Within PBEsol, the Σ = 33 (714)[11-2] symmetrical tilt GB in CsCl-type NiAl (remark: not checked against measurements) is found to have a separation energy of 3.18 J/m2. Within RPBE, the Σ5 (790)/(11 -3 0)[001] asymmetric tilt grain boundary in bcc W (remark: not checked against measurements) is found to have a separation energy of 4.36 J/m2. the MoSi$_2$(110)/O/MoSi$_2$(110) contact (C11b leads, 2.8 O atoms/nm²) (bottom-to-top order, close-packed directions parallel) was studied in r²SCAN (remark: this method missed its lab check; an idealized interface), where its W$_{sep}$ (weakest cleavage plane) equals 2.78 J/m2. the Σ17(334)[1-10] symmetric tilt grain boundary of fcc iridium was studied in PBEsol (remark: not checked against measurements), where its separation energy equals 4.35 J/m2. Within r²SCAN, the Σ3 (110) twist grain boundary in fcc Rh (remark: not checked against measurements; the cut leaves faces that lie above the crystal's plain ones) is found to have a separation energy of 4.30 J/m2. the Σ29 (520)[001] symmetric tilt grain boundary in CsCl-type RhAl was studied in r²SCAN (remark: not checked against measurements), where its separation energy equals 3.25 J/m2. Within PBEsol, the C11b-phase WSi$_2$ bicrystal boundary of symmetric tilt type, with grain boundary plane (118) and rotation axis [1-10] (remark: not checked against measurements) is found to have a separation energy of 3.52 J/m2. the (30-34) twin boundary in WC-type MoP was studied in RPBE (remark: not checked against measurements), where its separation energy equals 2.63 J/m2. a symmetrical [1-10] tilt boundary on the (337) plane (Σ = 67) in f.c.c. gold was studied in PBEsol (remark: not checked against measurements; a lower structure may exist; the work of separation may be too high; may not be converged; may depend on the cell's size), where its separation energy equals 1.99 J/m2. the (32-53) twin boundary in hcp Ru was studied in RPBE (remark: not checked against measurements), where its separation energy equals 4.12 J/m2. Within r²SCAN, the Σ9 (114)[1-10] symmetric tilt grain boundary in bcc Mo (remark: not checked against measurements) is found to have a separation energy of 4.62 J/m2. the Σ21 (541)[-111] symmetric tilt grain boundary in CsCl-type RuAl was studied in PBEsol (remark: not checked against measurements), where its separation energy equals 3.83 J/m2.